Task: estimate the r2SCAN result for Si at the Σ19(331)[1-10] STGB in fcc Cu (Cu substitutional site, 1.1 Å off the boundary plane, 1 solute/1.11 nm²) (remark: this method missed its lab check).
Answer: energy change on moving the solute from a substitutional site in bulk Cu to the segregation site -0.21 eV

Task: estimate the rev-vdW-DF2 result for the reaction Si3H8* → SiH3SiH2* + SiH3* on Si-terminated PtSi(011) (axes b < a < c) precovered with 5.1 F per nm² (1.58 nm² surface supercell) (remark: this method missed its lab check on clean surfaces' barriers; the barrier may be too high, as the path starts above the reactants' lowest state; the surface itself rearranges; the layer rearranges into a higher form than its reference, and a lower one may exist).
Answer: activation barrier for the back reaction starting from separately adsorbed products 3.80 eV and TS energy vs. gas-phase reactant 2.93 eV

Task: estimate the LAK ΔSCF on r2SCAN geometries result for an O atom (neighbours Ga at 1.86 Å (which has 4 O), Zn at 1.96 Å (4 O), Ga at 2.02 Å (5 O), In at 2.46 Å (5 O); 2.75 Å from the defect) at an O vacancy holding one H (charge -1; as H on metal; the missing O was bonded to 1 In and 2 Ga; nearest metals Ga at 1.9 Å, In at 2.0 Å, Ga at 2.5 Å, Zn at 2.7 Å and In at 3.1 Å) in amorphous phase of In-Ga-Zn-O with 1:2:1 cation stoichiometry (remark: not checked against measurements; a learned potential made the glass; metals trap two of the electrons, and in HSE06 such forms are almost never as stable as charge +1; includes a lasting rearrangement of the glass; without the cell's charged background, about 0.2 eV higher per unit of positive charge).
Answer: ΔBE(O 1s) relative to the O mean in the defect-free film 0.06 eV

Task: estimate the BEEF-vdW on rev-vdW-DF2 geometries result for an ordered monolayer of the phosphonic acid C8H19O3P (R-PO(OH)2 → RPO3* + H2, R = octyl) on bare Pt(111) surface (1-molecule cell, 3.75 molecules/nm²) (remark: not checked against measurements).
Answer: energy of reaction per attached molecule starting from the unfunctionalised substrate and the gas (negative if downhill) 0.17 eV and work function of the unfunctionalized surface 5.92 eV

Q: What does DD-PBE0 on HSE06 geometries give for the N–Ca complex (NO–CaAl) in sapphire (aluminium oxide) (charge -1, spin 1/2, about C1 symmetry, nucleus: Al with 5 O at 1.87 to 1.99 Å and 1 N at 1.90 Å, 1.9 Å from the atom with the most spin)?
A: The quadrupole coupling constant C_Q(²⁷Al) is -5.05 MHz and the Voronoi atomic spin population ρ is 0.001 electrons.

Task: estimate the optB86b-vdW on r2SCAN geometries result for dissolved Ir in tantalum monocarbide in #225 (chemical potentials bounded by the elemental phases or spontaneous vacancy formation, competing compounds not considered) (remark: not checked against measurements).
Answer: Ta-rich equilibrium activation enthalpy of interstitial diffusion, with its most stable site as the zero of energy 7.47 eV and C-rich equilibrium activation enthalpy of interstitial diffusion, with its most stable site as the zero of energy 8.07 eV

Q: What does r2SCAN give for interstitial H in amorphous Sn-Zn oxide (Sn:Zn = 1:1) (charge -1, as a hydroxyl whose O is bonded to Zn at 2.02 Å, Sn at 2.12 Å, Sn at 2.40 Å, with the next O 1.99 Å from H) (remark: a learned potential made the glass; this method's wavenumbers just missed their lab check)?
A: The ν_O-H (harmonic) is 3612 cm^-1, the d_O-H is 0.972 Å and the Q_B(H) is 0.59 e.

Q: What does HSE06 on r2SCAN geometries give for an O atom (bonded to 3 In at 2.10 to 2.13 Å) in a-InZnO (In:Zn = 1:2) (sample 3, generated by quenching, no defect introduced) (remark: such values missed their lab check; a learned potential made the glass)?
A: The C_Q (e²qQ/h) of ¹⁷O is -5.89 MHz.

Task: estimate the HSE06 result for interstitial He in ZrSiO4 in I41/amd (in the lowest form on its migration path) (remark: not checked against measurements).
Answer: lowest principal value of the force dipole tensor at defect charge q = 0 (positive when it dilates the crystal) 0.5 eV, intermediate eigenvalue of the elastic dipole tensor in charge state 0 (positive for lattice expansion) 2.3 eV and largest principal value of the elastic dipole tensor in charge state 0 (positive for lattice expansion) 6.4 eV

Q: What does r2SCAN+rVV10 give for a Cl atom (in Cl4Ta; bonded to Ta, and to Ta of the surface; one of 2 alike) of the adsorbed product of the step TaCl5 → TaCl4* + Cl* on clean Ta(110) surface (at a coverage of 0.81/nm²) (remark: the product may have lower forms)?
A: The r(Cl-Ta) is 2.44 Å, the length of the Cl-Ta bond to the substrate is 2.55 Å and the vertical distance above the highest heavy atom of the adsorbate-free surface is 2.7 Å.

Q: What does HSE06 ΔSCF on r2SCAN+rVV10 geometries give for a surface F atom (bonded to 2 Hf; 1.6 Å below the adsorbate-free surface's top heavy atom) beside intact adsorbed WF6 on amorphous HfO2 surface with F at an areal density of 6.7 atoms/nm² (at a coverage of 0.84/nm²) (remark: its lab check passed, but had no case like this; one small patch, and a learned potential made the glass; the surface is metastable, as it has a lower form; a bond of the surface opens)?
A: The BE(F 1s) relative to E_vac of the surface prior to adsorption (single-line experimental calibration) is 690.93 eV.

Task: estimate the r2SCAN result for heavily doped InSb (F-43m) with 1.56% substitution of In by Cd ([Cd] = 2.3×10²⁰ cm⁻³) (periodically arranged neutral impurities, cell dimensions from r2SCAN+rVV10 for the undoped crystal, no spin-orbit interaction) (remark: the same calculation in HSE06 missed its lab check).
Answer: computed doping-induced band gap change between the host-like band edges -0.004 eV

Q: What does PBEsol give for the band of the C-C stretch of CH2 bonded to C and Si (mixed with the C-C stretch of CH3 bonded to C; rock of CH3 bonded to C; one mode per cell) at the reacting site after the step O-H* + Si(nPr)(OMe)3 → O-Si(nPr)(OMe)2* + MeOH on amorphous SiO2 surface with 4.1 OH groups per nm² (1.5 nm² supercell) (remark: not checked against measurements; one small patch, and a learned potential made the glass; another conformer than in r2SCAN+rVV10; the product may have lower forms)?
A: The IR band intensity per simulation cell (electric field along the surface normal) is 2.3 km/mol.

Q: What does HSE06 give for the Li–Ge complex (LiAl–GeAl) in w-aluminum nitride (charge +1, spin 1, about C1 symmetry, nucleus: Ge with 4 N at 1.82 to 1.89 Å, part of the defect, 5.01 Å from the atom with the most spin) (remark: the ground state is unsure)?
A: The ⁷³Ge quadrupolar coupling constant is 23.6 MHz, the η_Q is 0.47 and the Voronoi atomic spin population ρ is 0.000 electrons.

Task: estimate the r2SCAN+rVV10 result for the reaction Al-O + H2S → Al-SH + H-O of one molecule with one Al-O bond in non-crystalline LaAlO3 (at one 1.73 Å bond chosen for a low-energy saddle point, where the Al under attack has 4 O neighbours and the leaving O has 2 Al and 1 La, its other bonds lying at 114° and 138° to this one) (remark: barely checked against measurements; a learned potential made the glass; other bonds change too; probably about 0.2 eV too low, to judge by coupled cluster on molecules; the search is unsure in glasses with a metal; the attacked bond doesn't fully break).
Answer: reaction barrier measured from the molecule's most stable state beside the bond 0.05 eV

Task: estimate the HSE06 result for the Mg–B complex (MgSi–BSi) in 4H-silicon carbide (4H polytype, charge -1, spin 1, on the quasi-cubic site of Si and the quasi-cubic site of Si, about C1 symmetry, nucleus: Mg with 4 C at 2.08 to 2.16 Å, part of the defect, 2.16 Å from the atom with the most spin) (remark: the ground state is unsure; the isotropic part lacks core polarization).
Answer: smallest-magnitude principal value of the ²⁵Mg hyperfine tensor 0.56 MHz, intermediate-magnitude principal value of the ²⁵Mg hyperfine tensor 1.49 MHz and ²⁵Mg HFC principal component A_ii (largest in magnitude) 6.35 MHz

Q: What does ωB97M-V/SMD//B3LYP-D4 with no outer waters give for the aqueous conversion of [Sc(SO4)2(H2O)4]⁻ (pentagonal bipyramidal, singlet, ligand bound by 3 sulfuryl O) to [Sc(SO4)2(H2O)4]⁻ (octahedral, singlet, ligand bound by 2 sulfuryl O) (ligand, in any protonation state: sulfate) (remark: not checked against measurements)?
A: The standard Gibbs energy difference (products − reactants) at 25 °C is 8.2 kJ/mol.

Task: estimate the DD-r2SCAN result for an As-for-O substitution (AsO) in zincite (zinc(II) oxide) (overall spin moment 0 μB when the defect charge is +3, 1 μB when it is +2) (remark: it has rearranged away from the named sites; the same atoms are lower as another defect; a lower electronic state was found; one charge is never the lowest (negative U); one vibration describes it poorly; from an extrapolated curve; such barriers missed their lab check, and real ones can be far lower).
Answer: classical activation energy for electron capture at charge +3, from the CC diagram 0.03 eV, Marcus barrier for conduction-band electron capture by the +3 charge state 0.01 eV and non-radiative hole-capture barrier by Marcus theory, starting from charge state +2 0.01 eV

Q: What does rev-vdW-DF2 give for Rh–acac bond scission in Rh(acac)(CO)2* yielding Rh(CO)2* + acac* on Rh(211) precovered by 7.9 O per nm² (1.78 nm² cell, acac: acetylacetonate) (remark: the surface itself rearranges; DFT didn't follow the whole path)?
A: The length of the breaking Rh-O bond in the transition state is 2.27 Å, the magnitude of the imaginary frequency at the transition state in the rigid-slab approximation is 31 cm^-1, the net Bader charge of the adsorbate at the transition state is 0.02 e and the ZPE difference between transition state and initial state is -0.08 eV.

Task: estimate the RPBE on rescaled r2SCAN geometries result for a free-standing 1.86 nm thick (101) film of Ru2Al3 in #139 (31-layer slab, Al-terminated on both sides, outermost Al–Al interlayer spacing 0.58 Å before relaxation, transport along [010] at 300 K) (remark: not checked against measurements).
Answer: ballistic conductance per unit width at E − E_F = -0.2 eV 11.9 G₀/nm, ballistic conductance per unit width at E − E_F = -0.1 eV 14.3 G₀/nm, ballistic conductance per unit width at E − E_F = +0.1 eV 10.9 G₀/nm and ballistic conductance per unit width at E − E_F = +0.2 eV 9.54 G₀/nm

Task: estimate the r2SCAN on r2SCAN+rVV10 geometries result for an O atom (in C9H21O3Ti; bonded to C and Ti) of reacted Ti(OiPr)4 (split into C9H21O3Ti (on O and Zr) and C3H7O (on Zr)) on pristine monoclinic ZrO2(-111) (at a coverage of 0.56/nm²) (remark: other products may be lower).
Answer: ground-state q_Bader(O) -1.13 e, Bader charge on core-ionised O, counting the hole's positive charge -0.70 e and Bader electron gain ΔN of the adsorbate in response to core ionization (overestimates the transferred charge) 0.27

Q: What does r2SCAN+rVV10 give for acetic acid on the clean GaP(110) surface (coverage 0.80 × 10¹⁴ cm⁻², molecular state)?
A: The net Bader charge of the adsorbate is -0.02 e and the VL shift upon adsorption is -0.66 eV.

Q: What does transition-state theory with Eckart tunneling on ωB97M-V//ωB97X-D3(BJ) give for the gas-phase ligand exchange Ir(Me-amd)(CO)2 + BH3 → IrH(CO)2 + BH2N(C(CH3)(NCH3))(CH3) (Me-amd: N,N'-dimethylacetamidinate) (remark: not checked against measurements; in ωB97M-V at 300 °C it's limited by the products' separation, so only an upper bound; overstated, as the saddle lies below the reactants; the pair may be trapped as a complex)?
A: The log10 of the per-collision reaction probability at 200 °C in the high-pressure limit is -1.9, the log10 of the per-collision reaction probability at 300 °C in the high-pressure limit is -1.3 and the log10 of the per-collision reaction probability at 400 °C in the high-pressure limit is -0.9.

Q: What does rev-vdW-DF2 give for the reaction Ni(iPr-amd)2* → Ni(CH3CH(CH2)NC(CH3)NCH(CH3)CH3)(iPr-amd)* + H* on Al/Ni-terminated NiAl(110) precovered with 12.2 Al per nm² (1.64 nm² cell, iPr-amd: N,N'-diisopropylacetamidinate) (remark: this method missed its lab check on clean surfaces' barriers; the surface itself rearranges)?
A: The energy barrier for the surface reaction from the adsorbed initial state is 1.25 eV.

Task: estimate the r2SCAN result for Be migration by the vacancy mechanism in TiC in Fm-3m (on Ti's site, paired with a vacancy of Ti, rich limits set by the pure elements or spontaneous vacancies, ignoring other compounds) (remark: this method missed its lab check; a lower path may be missing; may be too low, as another hop didn't converge; diffusion in real samples may be far faster).
Answer: activation energy of diffusion with equilibrium vacancies, Ti-rich 8.63 eV and activation energy of diffusion with equilibrium vacancies, C-rich 7.83 eV

Task: estimate the r2SCAN with HSE06 band edges result for interstitial Pt in zinc-blende ZnSe in F-43m (remark: a lower state may be missing; a further charge may be stable).
Answer: lowest stable net charge 0.00 e

Q: What does r2SCAN ΔSCF on HSE06 geometries give for an In atom (bonded to 4 O at 2.07 to 2.25 Å; 2.3 Å from the defect's centre; 5.9 Å into the amorphous InGaZnO4 from the other interface) at an O vacancy (charge +2; 6.4 Å into the amorphous InGaZnO4 from the interface) in a stack of amorphous Al2O3 on amorphous InGaZnO4 (remark: atoms' shifts narrowly missed their lab check; one small model of the interface; includes a wider rearrangement of the stack; atoms move off their sites; the defect has rebonded away from its first site)?
A: The In 3d CLS vs. mean BE inside defect-free a-InGaZnO4 is 0.87 eV.

Task: estimate the PBEsol on HSE06 geometries result for the Y–B complex (YHf–BSi) in zircon-type hafnium orthosilicate (charge -1, spin 1/2, about Cs symmetry, nucleus: Si with 4 O at 1.62 to 1.63 Å, 4.84 Å from the atom with the most spin) (remark: the isotropic part lacks core polarization).
Answer: ²⁹Si Fermi contact term 1.45 MHz and axial spin-dipolar term b of the ²⁹Si A-tensor (A∥ = a_iso + 2b) -0.31 MHz

Q: What does HSE06-D3(BJ)//r2SCAN+rVV10 give for a neutral P atom on As's site in clean GaAs(001)-c(4×4)β, strained by +3.0% in its plane (surface cell area 1.35 nm²) (remark: r2SCAN+rVV10 missed its lab check)?
A: The 8th-to-top-layer segregation energy (negative if favourable) is 0.33 eV, the segregation energy from the eighth atomic layer to the second atomic layer (a fourfold site next to two anions) (negative if favourable) is 0.09 eV, the segregation energy from the eighth atomic layer to the second atomic layer (a threefold site next to one anion) (negative if favourable) is 0.20 eV, the energy of segregation from the 8th to the 4th atomic layer (negative when favoured) is -0.11 eV and the 8th-to-6th-layer segregation energy (negative if favourable) is 0.02 eV.

Q: What does HSE06 on r2SCAN geometries give for an H atom (of a hydroxyl; nearest O at 0.974 and 2.04 Å; its O has Ga at 1.85 Å (which has 4 O), In at 2.15 Å (6 O)) at interstitial H (charge +1; as a hydroxyl; nearest metals Ga at 2.4 Å, In at 2.6 Å, In at 2.7 Å, In at 3.0 Å and Ga at 3.1 Å) in a-InGaO (In:Ga = 1:2) (remark: such values missed their lab check, which had only other elements; a learned potential made the glass)?
A: The ²H quadrupole coupling constant C_Q is 0.265 MHz and the asymmetry parameter η of the electric field gradient tensor is 0.09.

Task: estimate the harmonic transition-state theory on r2SCAN+rVV10//rev-vdW-DF2 result for the reaction MoF* → Mo* + F* on Si-terminated Mo3Si(110) precovered with 5.9 F per nm² (1.35 nm² surface supercell) (remark: the same calculation in rev-vdW-DF2 missed its lab check on clean surfaces' barriers; the layer rearranges into a higher form than its reference, and a lower one may exist; the barrier may be too high, as the path starts above the reactants' lowest state; may be too fast, as any rise to the separated fragments isn't counted).
Answer: log10 k_f(200 °C) in s⁻¹ 1.1, log10 k_f(300 °C) in s⁻¹ 3.0 and log10 k_f(400 °C) in s⁻¹ 4.4

Task: estimate the r2SCAN result for the 11 O atoms (those within 4 Å of the defect) at an O vacancy (charge 0; the missing O was bonded to 2 In and 2 Ga; nearest metals Ga at 1.6 Å, Ga at 1.7 Å, In at 2.6 Å, In at 2.8 Å and Ga at 3.4 Å) in amorphous In-Ga oxide (In:Ga = 2:1) (remark: not checked against measurements; a learned potential made the glass; includes a lasting rearrangement of the glass).
Answer: mean initial-state chemical shift in O 1s binding energy with respect to the same sites in the defect-free host 0.01 eV